DFT results

PBEsol run on PbSb2O6-type CaSb2O6 [P-31m] finished: compression modulus = 105 GPa
SevenNet-0 (machine-learned potential) run on kotulskite (PdTe) finished: compression modulus = 97 GPa
PET-OMAD-S (machine-learned potential) run on chalcopyrite GaAlAs₂ finished: compression modulus = 65 GPa
PBEsol run on Cd2ZnS3 [P3m1] finished: compression modulus = 65 GPa
PBEsol run on In₂AlP₃ [P-3m1] finished: compression modulus = 91 GPa
PET-OMAD-S (machine-learned potential) run on zircon-type ZrSiO₄, at 10 GPa finished: compression modulus = 257 GPa [experiment: ZrSiO4 (zircon, I41/amd) at ambient pressure: bulk modulus = 227 GPa]
PET-MAD-S 1.6 (machine-learned potential) run on hexagonal NbB₂ finished: compression modulus = 198 GPa
PBEsol run on GaBP2 [P3m1], +2% biaxial strain in the (0001) plane finished: compression modulus = 98 GPa